DFT results

In experiments on MgO3Ti (R-3), the thermal conductivity is 7.53 W/(m K) (commercial dielectric ceramic grade) and the thermal conductivity is 6.7 W/(m K) (ceramic, 298 K, 1.7% porosity). According to HSE06, ilmenite MgO$_{3}$Ti has a HSE06 lattice thermal conductivity in the a direction at 300 K from the phonon BTE of 11.48 W/m-K, a lattice thermal conductivity along the b axis at 300 K from the Boltzmann transport equation with HSE06 of 11.48 W/m-K, a lattice thermal cond. κ$_{latt}$ ∥ c (T = 300 K, HSE06, Boltzmann eq.) of 10.48 W/m-K, a cutoff MFP giving half of the total lattice thermal conductivity at 300 K by the BTE with the HSE06 hybrid functional of 43.8 nm, a directionally averaged lattice thermal conductivity κ$_{L}$ of the isotopically pure crystal at 300 K from the HSE06 phonon BTE of 11.27 W/m-K and a HSE06-BTE ratio of four-phonon to total scattering for heat-conducting modes at T = 300 K of 4.4 %.
According to r²SCAN+rVV10, Bi$_{3}$STe$_{2}$ (#164) has a heat of formation of -0.2 eV per atom.
According to r2SCAN, LiNi$_{4}$Si (#65) has a net spin moment of 0.0 μ_B/atom.
At the r2SCAN level, Y5ZnTe4 (I4/m) shows an intrinsic resistivity at 300 K of 54 μΩ·cm.
At the Boltzmann equation in r²SCAN+rVV10, with Be's mass set to 65.4 level, ordered Mg$_{0.5}$Cd$_{0.5}$BeSe$_{2}$ (#121) (temperature: 300, mass of: Be, mass: 65.4) shows an average lattice thermal conductivity at 300 K (BTE, r2SCAN) with the atomic mass of one element changed of 7.92 W/m-K, a maximum directional κ$_{L}$ at 300 K from the r2SCAN phonon Boltzmann transport equation with one element's mass modified of 8.60 W/m-K, a lattice thermal conductivity along the least conductive direction at 300 K (BTE, r2SCAN, one element's atomic mass modified) of 6.58 W/m-K, a ratio of maximum to minimum directional lattice thermal conductivity at 300 K from the Boltzmann transport equation with r2SCAN and an altered atomic mass for one element of 1.31, an isotopically pure average lattice thermal conductivity at 300 K (r2SCAN, BTE, one element's mass changed) of 8.18 W/m-K and a r²SCAN BTE mode-averaged phonon linewidth normalized by frequency at 300 K with mass substitution on one element of 0.81 %.
According to r²SCAN+rVV10, without spin-orbit coupling, over all directions, CuGa2AsTe2 (I-4m2) has an effective mass of electrons of 0.07 m₀.
According to r²SCAN with independent particles and HSE06's gap, melilite-type Ba$_{2}$Ge$_{2}$MgO$_{7}$ (gap: HSE06, wavelength: 589, thickness: 500) has a spread in the absorption edge across light polarizations of 0.23 eV, an α(589 nm) of 0.00 per μm, a maximum theoretical power conversion efficiency (PCE) of a solar absorber layer 500 nm thick of 0.0 %, an electronic contribution to the relative permittivity at the independent-particle level of 2.91 and a reciprocal dispersive power of 50.3.
Experimentally, Co2MnSn (Fm-3m) has a Curie-Weiss temperature of 856 K (L2_1 Heusler, magnetic measurements). According to r²SCAN linear response, Heusler Co$_{2}$MnSn (transition: Curie) has a T$_{C}$^MFA (linear response) of 1174 K, a Curie-Weiss temperature from linear response of 1002 K and a linear-response magnon bandwidth W of 588 meV.
According to r2SCAN, a (001) slab of Hf$_{4}$N$_{4}$Sc (#87) has a workfunction of 2.5 eV.
According to Boltzmann equation in r²SCAN, Mn2TaSe6 (C2/m) (temperature: 300) has a r2SCAN average phonon linewidth-to-frequency ratio at 300 K of 2.9 % and a wave-like tunneling fraction of the lattice thermal conductivity at 300 K calculated with r2SCAN of 7.90 %.
At the r2SCAN level, Pb2CrO5 (C2/m) shows a net spin moment of 0.0 μ_B/atom.
At the r²SCAN+rVV10 level, Ag2AsSe3 (P21/c) shows a K$_{0}$ of 8 GPa.
At the HSE06 with spin-orbit coupling level, S$_{3}$SbSc (#11) shows a computed band gap E$_{g}$ of 1.3 eV.
At the r2SCAN level, ordered Zr$_{0.5}$Ti$_{0.5}$N (#123) shows a V/N of 11 Å^3/atom.
According to derived from AMSET without the carriers' screening of phonons (r²SCAN's bands fitted to HSE06's, with spin-orbit coupling), and from the phonons' Boltzmann equation (r²SCAN+rVV10), CaSn$_{4}$Te$_{5}$ (#166) (temperature: 300) has a figure of merit zT at 900 K and optimal electron doping, with κ$_{l}$ scaled from its 300 K value of 0.653.
At the strained cells' levels (r²SCAN, without spin-orbit coupling) level, Bi$_{4}$CdTe$_{7}$ (#164) shows a deformation potential E$_{def}$ of the valence band of 5.1 eV.